{"formula": "hcp rhenium", "sg": "No. 194", "case": "(0001) surface, 11.1-Å-thick slab", "xc": "SevenNet-l3i5 (machine-learned potential)", "E_surf [J/m²]": 2.33}
{"formula": "zinc-blende titanium carbide", "sg": "No. 216", "case": "(110) surface, 14.9-Å-thick slab", "experiment": "TiC (Fm-3m): mean surface energy = 1.19 J/m² (face)", "xc": "PET-OMAD-S (machine-learned potential)", "E_surf [J/m²]": 1.95}
{"formula": "PbSnSe2", "sg": "P4/nmm", "case": "(100) surface, 4.3 Å film", "xc": "PET-OMat-S (machine-learned potential)", "E_surf [J/m²]": 0.15}
{"formula": "Ge1 Ni1 Pt1 Si1", "sg": "No. 11", "case": "(010) surface, 7.1-Å-thick slab", "xc": "r2SCAN meta-GGA", "E_surf [J/m²]": 1.57}